Relaxed structures from a DFT study of the reaction O-Cu(acac)* + H2 → O-CuH* + Hacac (co-reactant's ligand exchange; following O-H* + Cu(acac)2 → O-Cu(acac)* + Hacac; the grafted Cu is bonded to one O of the surface) on α-cristobalite SiO2(101) with 4.9 single silanols per nm²

They can include metastable forms and reference structures, such as a clean host or a free molecule. Learned potentials proposed many of the starting structures, and made any amorphous part.

A slab (C5CuH24O66Si32, net moment 1 μB), relaxed in r2SCAN+rVV10 with the first 40 atoms held:
128
Lattice="12.8567 0 0 -2.0524 12.6918 0 0 0 25" pbc="T T F"
H 7.08 2.814 6
H 3.353 5.987 6
H -0.375 9.16 6
H 8.755 12.333 6
H 1.73 0.184 6.474
H 10.859 3.357 6.474
H 7.132 6.53 6.474
H 3.405 9.703 6.474
O 5.86 1.102 7.332
O 2.133 4.275 7.332
O 11.262 7.448 7.332
O 7.535 10.621 7.332
Si 6.589 2.542 7.355
Si 2.862 5.715 7.355
Si -0.866 8.888 7.355
Si 8.264 12.061 7.355
Si 2.254 0.294 7.843
O 9.266 0.518 7.774
Si 11.383 3.467 7.843
O 5.539 3.691 7.774
Si 7.656 6.64 7.843
O 1.812 6.864 7.774
Si 3.929 9.813 7.843
O 10.942 10.037 7.774
O 0 2.816 7.898
O 9.129 5.989 7.898
O 5.402 9.162 7.898
O 1.675 12.335 7.898
Si 5.232 0.017 8.345
O 2.383 1.84 8.29
Si 1.505 3.19 8.345
O 11.512 5.013 8.29
Si 10.634 6.363 8.345
O 7.785 8.186 8.29
Si 6.907 9.536 8.345
O 4.058 11.358 8.29
O 7.806 2.577 8.414
O 4.078 5.75 8.414
O 0.351 8.923 8.414
O 9.48 12.096 8.414
Si 9.107 1.719 8.853
O 10.407 2.677 8.865
Si 5.379 4.894 8.853
O 6.681 5.849 8.863
Si 1.65 8.065 8.855
O 2.954 9.019 8.862
Si 10.777 11.237 8.853
O -0.776 12.192 8.864
O 5.216 0.635 9.84
O 1.519 3.845 9.815
O 10.649 7.006 9.824
O 6.959 10.182 9.816
O 10.554 10.661 10.343
O 8.931 1.149 10.358
O 5.204 4.337 10.361
O 1.468 7.488 10.353
O 0.064 2.193 11.244
O 5.425 8.568 11.212
Si 6.248 9.963 11.236
Si 4.563 0.446 11.308
Si 0.837 3.616 11.252
O 9.167 5.376 11.254
Si 9.967 6.786 11.262
O 1.694 11.749 11.363
O 5.255 11.202 11.515
O 3.604 1.705 11.64
O -0.189 4.825 11.57
O 8.953 8.002 11.584
Si 9.399 1.377 11.893
Si 5.655 4.588 11.896
Si 1.915 7.736 11.893
Si 11.052 10.87 11.872
O -0.353 10.222 12.08
O 10.869 0.785 12.173
O 7.115 3.967 12.201
O 5.783 6.162 12.242
O 3.39 7.129 12.169
O -1.676 12.44 12.229
O 9.488 2.948 12.254
O 2.028 9.297 12.253
O 5.765 0.462 12.403
Si 12.429 1.136 12.381
O 1.993 3.667 12.377
Si 8.672 4.33 12.393
O 11.118 6.8 12.4
Si 4.933 7.529 12.362
O 7.379 9.968 12.393
Si 1.165 10.663 12.468
Si -0.407 5.938 12.729
Si 8.716 9.119 12.735
Si 5.031 12.278 12.702
O 8.342 0.594 12.842
Si 3.322 2.833 12.772
O 0.86 6.935 12.83
O 9.977 10.12 12.832
O 4.588 3.846 12.856
O -0.162 1.801 13.846
O 5.199 8.238 13.815
O 8.932 4.991 13.864
O 1.282 11.215 13.95
O -0.755 5.196 14.141
H 6.118 8.196 14.119
O 8.359 8.382 14.148
H 5.029 10.52 14.095
O 4.773 11.453 14.094
H 0.755 1.765 14.157
O 2.956 2.187 14.208
H 9.857 4.984 14.152
H -0.348 4.336 14.298
H 8.752 7.516 14.302
H 3.62 1.602 14.629
H 6.471 2.719 14.751
H 2.084 8.765 15.148
Cu 2.547 11.482 15.205
O 4.852 0.671 15.369
H 2.754 8.649 15.455
C 6.092 2.625 15.773
H 5.165 3.2 15.812
C 5.817 1.181 16.045
H 6.821 3.042 16.462
O 3.541 11.026 16.691
C 6.593 0.472 16.959
C 4.379 11.805 17.253
H 7.371 1.01 17.48
H 5.908 10.443 17.792
C 5.246 11.157 18.289
H 5.846 11.88 18.834
H 4.623 10.59 18.981

A slab (C5CuH22O66Si32, net moment 1 μB), relaxed in r2SCAN+rVV10 with the first 40 atoms held:
126
Lattice="12.8567 0 0 -2.0524 12.6918 0 0 0 25" pbc="T T F"
H 7.08 2.814 6
H 3.353 5.987 6
H -0.375 9.16 6
H 8.755 12.333 6
H 1.73 0.184 6.474
H 10.859 3.357 6.474
H 7.132 6.53 6.474
H 3.405 9.703 6.474
O 5.86 1.102 7.332
O 2.133 4.275 7.332
O 11.262 7.448 7.332
O 7.535 10.621 7.332
Si 6.589 2.542 7.355
Si 2.862 5.715 7.355
Si -0.866 8.888 7.355
Si 8.264 12.061 7.355
Si 2.254 0.294 7.843
O 9.266 0.518 7.774
Si 11.383 3.467 7.843
O 5.539 3.691 7.774
Si 7.656 6.64 7.843
O 1.812 6.864 7.774
Si 3.929 9.813 7.843
O 10.942 10.037 7.774
O 0 2.816 7.898
O 9.129 5.989 7.898
O 5.402 9.162 7.898
O 1.675 12.335 7.898
Si 5.232 0.017 8.345
O 2.383 1.84 8.29
Si 1.505 3.19 8.345
O 11.512 5.013 8.29
Si 10.634 6.363 8.345
O 7.785 8.186 8.29
Si 6.907 9.536 8.345
O 4.058 11.358 8.29
O 7.806 2.577 8.414
O 4.078 5.75 8.414
O 0.351 8.923 8.414
O 9.48 12.096 8.414
Si 9.108 1.719 8.854
O 10.407 2.677 8.865
Si 5.379 4.895 8.853
O 6.681 5.849 8.863
Si 1.65 8.065 8.855
O 2.953 9.019 8.862
Si 10.778 11.237 8.853
O -0.776 12.192 8.864
O 5.211 0.631 9.842
O 1.52 3.847 9.814
O 10.651 7.006 9.823
O 6.957 10.184 9.816
O 10.556 10.661 10.344
O 8.932 1.15 10.358
O 5.209 4.337 10.362
O 1.462 7.485 10.351
O 0.077 2.183 11.24
O 5.429 8.565 11.208
Si 6.25 9.961 11.238
Si 4.568 0.444 11.314
Si 0.84 3.611 11.251
O 9.173 5.372 11.252
Si 9.971 6.783 11.262
O 1.701 11.746 11.38
O 5.256 11.197 11.527
O 3.608 1.701 11.649
O -0.193 4.813 11.571
O 8.957 7.997 11.586
Si 9.405 1.376 11.892
Si 5.662 4.59 11.896
Si 1.917 7.724 11.889
Si 11.056 10.864 11.873
O -0.348 10.215 12.077
O 10.876 0.784 12.167
O 7.12 3.967 12.202
O 5.792 6.163 12.243
O 3.394 7.116 12.151
O -1.67 12.434 12.235
O 9.495 2.947 12.255
O 2.032 9.283 12.255
O 5.774 0.465 12.403
Si 12.436 1.131 12.379
O 1.997 3.667 12.374
Si 8.678 4.329 12.393
O 11.124 6.797 12.397
Si 4.933 7.526 12.356
O 7.385 9.964 12.392
Si 1.17 10.648 12.472
Si -0.406 5.929 12.729
Si 8.72 9.114 12.737
Si 5.039 12.279 12.71
O 8.351 0.593 12.843
Si 3.327 2.838 12.774
O 0.867 6.918 12.828
O 9.982 10.114 12.833
O 4.594 3.849 12.856
O -0.158 1.803 13.842
O 5.18 8.24 13.81
O 8.939 4.992 13.863
O 1.288 11.188 13.96
O -0.759 5.188 14.14
H 6.092 8.196 14.13
H 5.005 10.527 14.107
O 4.782 11.468 14.109
H 0.758 1.767 14.157
O 2.961 2.206 14.216
H 9.864 4.982 14.152
O 8.365 8.378 14.151
H -0.356 4.326 14.296
H 8.753 7.509 14.302
H 3.648 1.659 14.653
H 6.487 2.789 14.785
Cu 2.522 11.575 15.201
O 4.892 0.743 15.364
C 6.139 2.678 15.817
H 5.222 3.264 15.899
C 5.847 1.234 16.068
H 6.894 3.07 16.493
O 3.484 11.085 16.698
C 6.587 0.504 16.995
C 4.329 11.84 17.282
H 7.361 1.022 17.54
H 5.824 10.457 17.859
C 5.15 11.17 18.34
H 5.736 11.88 18.917
H 4.496 10.599 19

A slab (C5CuH22O66Si32, net moment 1 μB), relaxed in r2SCAN+rVV10 with the first 40 atoms held:
126
Lattice="12.8567 0 0 -2.0524 12.6918 0 0 0 25" pbc="T T F"
H 7.08 2.814 6
H 3.353 5.987 6
H -0.375 9.16 6
H 8.755 12.333 6
H 1.73 0.184 6.474
H 10.859 3.357 6.474
H 7.132 6.53 6.474
H 3.405 9.703 6.474
O 5.86 1.102 7.332
O 2.133 4.275 7.332
O 11.262 7.448 7.332
O 7.535 10.621 7.332
Si 6.589 2.542 7.355
Si 2.862 5.715 7.355
Si -0.866 8.888 7.355
Si 8.264 12.061 7.355
Si 2.254 0.294 7.843
O 9.266 0.518 7.774
Si 11.383 3.467 7.843
O 5.539 3.691 7.774
Si 7.656 6.64 7.843
O 1.812 6.864 7.774
Si 3.929 9.813 7.843
O 10.942 10.037 7.774
O 0 2.816 7.898
O 9.129 5.989 7.898
O 5.402 9.162 7.898
O 1.675 12.335 7.898
Si 5.232 0.017 8.345
O 2.383 1.84 8.29
Si 1.505 3.19 8.345
O 11.512 5.013 8.29
Si 10.634 6.363 8.345
O 7.785 8.186 8.29
Si 6.907 9.536 8.345
O 4.058 11.358 8.29
O 7.806 2.577 8.414
O 4.078 5.75 8.414
O 0.351 8.923 8.414
O 9.48 12.096 8.414
Si 9.101 1.717 8.85
Si 10.778 11.241 8.847
O 10.407 2.669 8.866
Si 5.379 4.892 8.852
O 6.68 5.849 8.864
Si 1.65 8.067 8.858
O 2.956 9.017 8.863
O -0.773 12.192 8.867
O 5.286 0.664 9.817
O 1.544 3.798 9.842
O 10.648 6.99 9.834
O 6.936 10.172 9.824
O 8.875 1.122 10.335
O 5.194 4.321 10.35
O 10.556 10.684 10.347
O 1.446 7.529 10.368
O 1.848 11.632 11.212
Si 4.63 0.383 11.258
O 0.084 2.144 11.266
Si 0.901 3.543 11.297
O 9.256 5.307 11.289
Si 10.016 6.736 11.295
O 5.508 8.507 11.275
Si 6.298 9.921 11.278
O 3.591 1.572 11.59
O -0.101 4.762 11.637
O 8.993 7.936 11.65
O 5.275 11.12 11.625
Si 9.411 1.3 11.85
Si 5.69 4.503 11.881
Si 1.953 7.71 11.9
Si 11.098 10.849 11.858
O 10.879 0.646 11.997
O -0.278 10.236 12.004
O 7.163 3.882 12.092
O 3.426 7.074 12.071
O 9.546 2.859 12.238
O 5.793 6.063 12.292
O 2.077 9.259 12.347
O -1.645 12.403 12.323
O 5.791 0.426 12.388
Si 12.393 1.083 12.359
O 2.052 3.521 12.435
Si 8.708 4.236 12.383
O 11.2 6.759 12.399
Si 4.967 7.443 12.377
O 7.478 9.942 12.381
Si 1.252 10.657 12.375
Si 3.395 2.679 12.761
O 4.647 3.702 12.819
Si -0.339 5.898 12.768
Si 8.795 9.086 12.778
O 10.089 10.056 12.846
Si 5.052 12.249 12.765
O 8.401 0.52 12.851
O 0.925 6.9 12.855
O 12.517 1.794 13.814
O 1.378 11.436 13.779
O 8.868 4.842 13.88
O 5.244 8.035 13.87
H 5.008 8.951 14.051
O 3.197 1.918 14.185
H 9.769 4.987 14.192
O -0.672 5.183 14.195
O 4.791 11.523 14.202
H 3.693 1.093 14.252
H -0.331 4.289 14.317
O 8.608 8.45 14.257
H 7.789 7.961 14.396
H 3.857 11.481 14.445
H -0.054 1.206 14.536
Cu -0.153 11.585 14.748
H 10.595 0.096 15.337
H 10.682 7.578 15.362
O -0.443 9.843 15.377
O -1.652 12.373 15.46
C -1.525 9.488 15.947
C 10.237 11.705 16.002
C 11.208 8.021 16.213
H -0.665 7.563 16.288
C 10.275 10.349 16.282
C 9.009 12.508 16.286
H 9.397 9.904 16.725
H 11.328 0.741 16.8
H 8.286 11.949 16.875
H 10.615 7.827 17.105

A slab (CuH16O64Si32, net moment 1 μB), relaxed in r2SCAN+rVV10 with the first 40 atoms held:
113
Lattice="12.8567 0 0 -2.0524 12.6918 0 0 0 25" pbc="T T F"
H 7.08 2.814 6
H 3.353 5.987 6
H -0.375 9.16 6
H 8.755 12.333 6
H 1.73 0.184 6.474
H 10.859 3.357 6.474
H 7.132 6.53 6.474
H 3.405 9.703 6.474
O 5.86 1.102 7.332
O 2.133 4.275 7.332
O 11.262 7.448 7.332
O 7.535 10.621 7.332
Si 6.589 2.542 7.355
Si 2.862 5.715 7.355
Si -0.866 8.888 7.355
Si 8.264 12.061 7.355
Si 2.254 0.294 7.843
O 9.266 0.518 7.774
Si 11.383 3.467 7.843
O 5.539 3.691 7.774
Si 7.656 6.64 7.843
O 1.812 6.864 7.774
Si 3.929 9.813 7.843
O 10.942 10.037 7.774
O 0 2.816 7.898
O 9.129 5.989 7.898
O 5.402 9.162 7.898
O 1.675 12.335 7.898
Si 5.232 0.017 8.345
O 2.383 1.84 8.29
Si 1.505 3.19 8.345
O 11.512 5.013 8.29
Si 10.634 6.363 8.345
O 7.785 8.186 8.29
Si 6.907 9.536 8.345
O 4.058 11.358 8.29
O 7.806 2.577 8.414
O 4.078 5.75 8.414
O 0.351 8.923 8.414
O 9.48 12.096 8.414
Si 9.107 1.721 8.847
O 10.408 2.676 8.865
Si 5.376 4.89 8.856
O 6.679 5.847 8.864
Si 1.65 8.067 8.859
O 2.956 9.018 8.862
Si 10.779 11.237 8.853
O -0.776 12.193 8.863
O 5.277 0.655 9.821
O 1.528 3.829 9.826
O 10.65 7.006 9.823
O 6.909 10.165 9.834
O 8.926 1.143 10.347
O 10.564 10.666 10.347
O 5.186 4.306 10.352
O 1.452 7.523 10.367
Si 4.558 0.387 11.235
O 0.062 2.178 11.241
O 9.158 5.369 11.232
O 1.738 11.661 11.181
Si 0.861 3.588 11.271
Si 9.968 6.772 11.26
O 5.471 8.508 11.285
Si 6.255 9.921 11.285
O 3.546 1.604 11.54
O -0.146 4.804 11.607
O 8.966 7.992 11.595
O 5.243 11.14 11.633
Si 9.414 1.386 11.87
Si 5.64 4.502 11.896
Si 1.911 7.738 11.91
Si 11.063 10.872 11.876
O 7.123 3.914 12.148
O 3.378 7.11 12.147
O -0.33 10.246 12.086
O 10.868 0.762 12.15
O 9.518 2.952 12.231
O -1.668 12.44 12.245
O 5.735 6.067 12.276
O 2.029 9.293 12.321
O 5.716 0.417 12.381
Si 12.422 1.129 12.379
O 2.018 3.579 12.402
Si 8.665 4.317 12.371
O 11.123 6.771 12.392
Si 4.926 7.458 12.407
O 7.418 9.969 12.409
Si 1.199 10.692 12.393
Si 3.329 2.684 12.731
Si -0.4 5.927 12.75
Si 5.025 12.324 12.701
O 8.344 0.612 12.818
O 4.6 3.683 12.831
O 0.855 6.937 12.844
Si 8.744 9.105 12.753
O 10.009 10.105 12.839
O -0.203 1.798 13.845
O 8.905 4.986 13.836
O 1.435 11.478 13.766
O 5.138 8.109 13.88
H 3.204 0.922 14.099
O 3.013 1.875 14.107
H 0.701 1.746 14.187
H 9.813 4.947 14.167
O -0.761 5.204 14.165
H 6.038 8.093 14.229
O 8.399 8.384 14.171
O 4.725 11.679 14.207
H -0.34 4.361 14.36
H 8.801 7.528 14.353
H 5.418 11.183 14.655
Cu 2.886 11.132 14.842
H 3.368 10.583 16.13

A slab (CuH16O64Si32, net moment 1 μB), relaxed in r2SCAN+rVV10 with the first 40 atoms held:
113
Lattice="12.8567 0 0 -2.0524 12.6918 0 0 0 25" pbc="T T F"
H 7.08 2.814 6
H 3.353 5.987 6
H -0.375 9.16 6
H 8.755 12.333 6
H 1.73 0.184 6.474
H 10.859 3.357 6.474
H 7.132 6.53 6.474
H 3.405 9.703 6.474
O 5.86 1.102 7.332
O 2.133 4.275 7.332
O 11.262 7.448 7.332
O 7.535 10.621 7.332
Si 6.589 2.542 7.355
Si 2.862 5.715 7.355
Si -0.866 8.888 7.355
Si 8.264 12.061 7.355
Si 2.254 0.294 7.843
O 9.266 0.518 7.774
Si 11.383 3.467 7.843
O 5.539 3.691 7.774
Si 7.656 6.64 7.843
O 1.812 6.864 7.774
Si 3.929 9.813 7.843
O 10.942 10.037 7.774
O 0 2.816 7.898
O 9.129 5.989 7.898
O 5.402 9.162 7.898
O 1.675 12.335 7.898
Si 5.232 0.017 8.345
O 2.383 1.84 8.29
Si 1.505 3.19 8.345
O 11.512 5.013 8.29
Si 10.634 6.363 8.345
O 7.785 8.186 8.29
Si 6.907 9.536 8.345
O 4.058 11.358 8.29
O 7.806 2.577 8.414
O 4.078 5.75 8.414
O 0.351 8.923 8.414
O 9.48 12.096 8.414
Si 9.107 1.722 8.849
O 10.408 2.676 8.864
Si 5.375 4.892 8.858
O 6.68 5.846 8.865
Si 1.645 8.065 8.853
O 2.956 9.012 8.865
Si 10.78 11.238 8.852
O -0.775 12.194 8.862
O 5.286 0.646 9.827
O 1.545 3.834 9.822
O 10.649 7.004 9.824
O 6.928 10.136 9.846
O 1.398 7.505 10.346
O 10.576 10.673 10.347
O 8.926 1.153 10.352
O 5.175 4.334 10.364
Si 4.592 0.35 11.249
O 0.09 2.152 11.207
O 9.182 5.346 11.231
O 1.79 11.615 11.187
Si 0.879 3.565 11.261
Si 9.985 6.755 11.268
O 5.501 8.476 11.312
Si 6.304 9.882 11.309
O 3.565 1.55 11.572
O -0.142 4.764 11.606
O 8.98 7.966 11.624
O 5.287 11.102 11.646
Si 9.426 1.38 11.875
Si 5.634 4.495 11.91
Si 1.895 7.682 11.875
Si 11.09 10.874 11.872
O 3.363 7.021 12.019
O 10.888 0.761 12.127
O 7.123 3.911 12.123
O -0.304 10.238 12.065
O 9.515 2.941 12.263
O 2.044 9.229 12.308
O -1.636 12.441 12.252
O 5.754 0.377 12.391
Si 12.442 1.123 12.359
O 2.036 3.547 12.392
Si 8.663 4.311 12.37
O 5.707 6.046 12.366
O 11.151 6.741 12.386
Si 4.878 7.433 12.383
O 7.455 9.914 12.44
Si 1.232 10.642 12.386
Si 3.339 2.651 12.74
Si 5.065 12.286 12.711
O 8.374 0.585 12.825
O 4.612 3.646 12.838
Si -0.391 5.88 12.755
O 0.875 6.882 12.846
Si 8.807 9.08 12.796
O 10.038 10.123 12.834
O -0.194 1.827 13.815
O 8.846 5.001 13.834
O 5.006 8.202 13.812
O 1.489 11.397 13.775
O 3.008 1.87 14.129
H 3.224 0.925 14.151
H 0.703 1.761 14.173
H 9.749 5.039 14.178
O -0.737 5.145 14.166
O 4.787 11.618 14.214
H -0.423 4.242 14.283
H 8.457 7.456 14.287
O 8.689 8.389 14.25
H 4.63 7.804 14.6
H 5.472 11.048 14.585
Cu 2.966 10.935 14.765
H 3.468 10.192 15.948

A slab (CuH16O64Si32, net moment 1 μB), relaxed in r2SCAN+rVV10 with the first 40 atoms held:
113
Lattice="12.8567 0 0 -2.0524 12.6918 0 0 0 25" pbc="T T F"
H 7.08 2.814 6
H 3.353 5.987 6
H -0.375 9.16 6
H 8.755 12.333 6
H 1.73 0.184 6.474
H 10.859 3.357 6.474
H 7.132 6.53 6.474
H 3.405 9.703 6.474
O 5.86 1.102 7.332
O 2.133 4.275 7.332
O 11.262 7.448 7.332
O 7.535 10.621 7.332
Si 6.589 2.542 7.355
Si 2.862 5.715 7.355
Si -0.866 8.888 7.355
Si 8.264 12.061 7.355
Si 2.254 0.294 7.843
O 9.266 0.518 7.774
Si 11.383 3.467 7.843
O 5.539 3.691 7.774
Si 7.656 6.64 7.843
O 1.812 6.864 7.774
Si 3.929 9.813 7.843
O 10.942 10.037 7.774
O 0 2.816 7.898
O 9.129 5.989 7.898
O 5.402 9.162 7.898
O 1.675 12.335 7.898
Si 5.232 0.017 8.345
O 2.383 1.84 8.29
Si 1.505 3.19 8.345
O 11.512 5.013 8.29
Si 10.634 6.363 8.345
O 7.785 8.186 8.29
Si 6.907 9.536 8.345
O 4.058 11.358 8.29
O 7.806 2.577 8.414
O 4.078 5.75 8.414
O 0.351 8.923 8.414
O 9.48 12.096 8.414
Si 9.107 1.721 8.847
O 10.408 2.676 8.865
Si 5.376 4.89 8.856
O 6.679 5.847 8.864
Si 1.65 8.067 8.859
O 2.956 9.018 8.862
Si 10.779 11.237 8.853
O -0.776 12.193 8.863
O 5.277 0.654 9.822
O 1.527 3.829 9.826
O 10.649 7.005 9.824
O 6.911 10.166 9.833
O 8.925 1.144 10.347
O 10.564 10.666 10.347
O 5.185 4.307 10.352
O 1.453 7.523 10.367
Si 4.557 0.388 11.236
O 0.058 2.18 11.242
O 9.158 5.368 11.234
O 1.733 11.664 11.184
Si 0.859 3.589 11.271
Si 9.968 6.771 11.261
O 5.47 8.508 11.279
Si 6.254 9.921 11.282
O 3.547 1.607 11.54
O -0.146 4.807 11.606
O 8.964 7.992 11.595
O 5.241 11.139 11.628
Si 9.41 1.385 11.871
Si 5.639 4.503 11.896
Si 1.911 7.74 11.91
Si 11.061 10.872 11.876
O 10.865 0.76 12.15
O 7.121 3.914 12.147
O 3.378 7.113 12.15
O -0.333 10.247 12.09
O 9.515 2.95 12.235
O -1.67 12.441 12.244
O 5.734 6.068 12.276
O 2.028 9.296 12.319
O 5.715 0.416 12.382
Si 12.418 1.129 12.379
O 2.016 3.579 12.403
Si 8.664 4.316 12.372
O 11.122 6.772 12.393
Si 4.927 7.46 12.405
O 7.414 9.967 12.41
Si 1.196 10.693 12.394
Si 3.328 2.685 12.732
Si 5.023 12.32 12.7
O 8.341 0.609 12.817
O 4.598 3.686 12.832
Si -0.401 5.928 12.75
O 0.854 6.94 12.844
Si 8.741 9.104 12.753
O 10.005 10.106 12.838
O -0.208 1.797 13.847
O 8.9 4.986 13.838
O 1.434 11.477 13.77
O 5.146 8.116 13.875
H 3.205 0.923 14.099
O 3.014 1.876 14.108
H 0.694 1.742 14.191
H 9.807 4.945 14.171
O -0.758 5.206 14.166
H 6.046 8.086 14.225
O 8.397 8.383 14.171
O 4.726 11.665 14.202
H -0.337 4.363 14.36
H 8.802 7.529 14.354
H 5.409 11.132 14.623
Cu 2.885 11.12 14.841
H 3.369 10.567 16.127

A slab (CuH16O64Si32, net moment 1 μB), relaxed in r2SCAN+rVV10 with the first 40 atoms held:
113
Lattice="12.8567 0 0 -2.0524 12.6918 0 0 0 25" pbc="T T F"
H 7.08 2.814 6
H 3.353 5.987 6
H -0.375 9.16 6
H 8.755 12.333 6
H 1.73 0.184 6.474
H 10.859 3.357 6.474
H 7.132 6.53 6.474
H 3.405 9.703 6.474
O 5.86 1.102 7.332
O 2.133 4.275 7.332
O 11.262 7.448 7.332
O 7.535 10.621 7.332
Si 6.589 2.542 7.355
Si 2.862 5.715 7.355
Si -0.866 8.888 7.355
Si 8.264 12.061 7.355
Si 2.254 0.294 7.843
O 9.266 0.518 7.774
Si 11.383 3.467 7.843
O 5.539 3.691 7.774
Si 7.656 6.64 7.843
O 1.812 6.864 7.774
Si 3.929 9.813 7.843
O 10.942 10.037 7.774
O 0 2.816 7.898
O 9.129 5.989 7.898
O 5.402 9.162 7.898
O 1.675 12.335 7.898
Si 5.232 0.017 8.345
O 2.383 1.84 8.29
Si 1.505 3.19 8.345
O 11.512 5.013 8.29
Si 10.634 6.363 8.345
O 7.785 8.186 8.29
Si 6.907 9.536 8.345
O 4.058 11.358 8.29
O 7.806 2.577 8.414
O 4.078 5.75 8.414
O 0.351 8.923 8.414
O 9.48 12.096 8.414
Si 5.379 4.895 8.847
Si 9.103 1.716 8.853
O 10.409 2.67 8.866
O 6.682 5.847 8.867
Si 1.648 8.066 8.857
O 2.955 9.016 8.863
Si 10.779 11.24 8.85
O -0.774 12.195 8.865
O 5.245 0.666 9.824
O 1.549 3.811 9.834
O 10.649 6.99 9.832
O 6.95 10.164 9.827
O 8.889 1.132 10.345
O 5.184 4.32 10.345
O 1.442 7.507 10.359
O 10.576 10.685 10.351
O 0.119 2.117 11.244
O 1.867 11.583 11.227
Si 4.649 0.328 11.279
Si 0.89 3.537 11.274
O 9.294 5.293 11.297
Si 10.036 6.733 11.303
O 5.518 8.492 11.263
Si 6.321 9.9 11.284
O -0.127 4.726 11.636
O 5.298 11.101 11.626
O 3.578 1.483 11.702
O 9.009 7.919 11.673
Si 9.428 1.295 11.864
Si 5.726 4.512 11.858
Si 1.967 7.66 11.886
Si -1.735 10.833 11.867
O 10.905 0.655 12.001
O 7.185 3.866 12.043
O 3.445 7.024 12.023
O -0.261 10.204 12.002
Si 12.424 1.062 12.346
O 9.56 2.853 12.268
O 5.821 6.06 12.291
O 2.09 9.201 12.35
O -1.605 12.396 12.313
O 5.829 0.409 12.375
O 2.075 3.537 12.39
Si 8.721 4.232 12.386
O 11.232 6.756 12.391
Si 4.972 7.432 12.363
O 7.487 9.905 12.397
Si 1.265 10.598 12.392
Si 3.422 2.722 12.709
O 4.682 3.702 12.809
Si -0.333 5.867 12.774
O 0.96 6.832 12.846
Si 8.818 9.072 12.807
O 10.097 10.059 12.837
Si 5.081 12.224 12.773
O 8.424 0.499 12.854
O -0.272 1.79 13.798
O 1.447 11.338 13.801
O 8.798 4.847 13.88
O 5.201 8.019 13.86
H 4.983 8.939 14.046
O 3.233 1.999 14.209
H -0.474 4.195 14.246
O -0.644 5.142 14.196
H 9.658 5.101 14.231
O 4.799 11.495 14.2
O 8.672 8.455 14.29
H 3.863 11.452 14.435
Cu 2.642 0.099 14.455
H 0.187 1.274 14.48
H 7.859 7.98 14.488
H 2.998 2.568 14.949
H 1.517 0.422 15.396
